DFT results

When Pt3TlAs [P4mm] is calculated with the Boltzmann equation for a metal (r²SCAN, scaled by Ziman's formula, with PBEsol's spin-orbit correction), the r2SCAN Ziman electron-phonon resistivity at 77 K, SOC-corrected where applicable is 4.80 micro-ohm cm.
When rhombohedral scandium selenide (Sc<sub>3</sub>Se<sub>4</sub>) [R-3m, rhombohedral] is calculated with r²SCAN, the magnetic moment is 0.00 μB/atom.
We ran r²SCAN+rVV10 on the (001) surface of Zr3GeO8 [I-42m] and found that its surface energy is 1.59 J/m^2.
We ran r²SCAN on hexagonal Hf<sub>3</sub>GeN<sub>2</sub> [P6<sub>3</sub>/mmc, hexagonal] and found that its magnetic moment is 0.00 μB/atom.
We ran r²SCAN on tetragonal Ca-Au-Cd compound CaAu<sub>4</sub>Cd<sub>2</sub> [I4/mmm, tetragonal] and found that its formation enthalpy is -0.49 eV atom⁻¹.
We ran r²SCAN on monoclinic scandium aluminum nitride (Sc<sub>2</sub>AlN) [C2/c, monoclinic] and found that its incompressibility is 110 GPa.
We ran HSE06 on monoclinic cesium cobalt oxide (CsCo<sub>3</sub>O<sub>6</sub>) [C2/m, monoclinic] and found that its calculated minimum direct band gap is 2.70 eV.
We ran G0W0@PBEsol on Ti2NbO6 [P42/mnm] (start: PBEsol) and found that its quasiparticle residue Z<sub>F</sub> at the Fermi surface in G₀W₀ starting from PBEsol is 0.549, its G0W0 band narrowing at the Fermi level (PBEsol starting point) is 6 % and its occupied quasiparticle bandwidth from one-shot GW on PBEsol is 0.24 eV.
When cubic Sc<sub>2</sub>Ge<sub>2</sub>O<sub>7</sub> [Fd-3m, cubic] is calculated with r²SCAN0, the low-frequency dielectric constant is 25.0.
When KGe [I41/acd] is calculated with r²SCAN, the incompressibility is 18 GPa.
When hexagonal barium cadmium germanide (Ba<sub>2</sub>Cd<sub>6</sub>Ge<sub>3</sub>) [P-62m, hexagonal] is calculated with r²SCAN with the coupling to phonons, the r2SCAN electronic specific heat coefficient γ, including any spin-orbit correction is 9.62 mJ/(mol K²).
When the (001) surface of SrAg2In3 [C2/m] is calculated with r²SCAN, the surface energy is 0.75 J/m^2.
We ran r²SCAN+rVV10 on the (001) surface plane of tetragonal niobium telluride (Nb<sub>3</sub>Te<sub>2</sub>) [I4/mmm, tetragonal] and found that its surface energy is 0.24 J/m^2.
We ran HSE06 on Ca2LaRuO6 [#4] (temperature: 300) (remark: without scattering by spins) and found that its κ<sub>ph</sub> at 300 K along the most thermally conductive direction, from the BTE at the HSE06 level is 2.10 W m⁻¹ K⁻¹, its κ<sub>L</sub>,avg (300 K, isotopically pure, BTE, HSE06) is 2.02 W m⁻¹ K⁻¹, its 300 K lattice thermal conductivity (LTC) along a from the Peierls–Boltzmann equation using HSE06 is 2.10 W m⁻¹ K⁻¹, its κ<sub>lat</sub> along the b axis at 300 K from the phonon Boltzmann equation in HSE06 is 2.10 W m⁻¹ K⁻¹ and its lattice thermal conductivity along the c axis at 300 K (BTE, HSE06) is 1.95 W m⁻¹ K⁻¹.
When rhombohedral AlGeTe [R-3m, rhombohedral] is calculated with DD-RSH-CAM with spin-orbit coupling, the calculated E<sub>g</sub> is 1.50 eV.
We ran r²SCAN on tetragonal Fe-Co-Al compound Fe<sub>4</sub>CoAl [P4/mmm, tetragonal] and found that its mean imaginary relative permittivity ε″ due to interband transitions in the 800–2500 nm range is 35.9, its mean absorption cross section per unit volume of a small sphere in water at wavelengths from 700 to 1350 nm is 5.4 μm² per μm³ and its mean absorption cross section per unit volume of a small sphere in water at wavelengths from 400 to 700 nm is 15.3 μm² per μm³.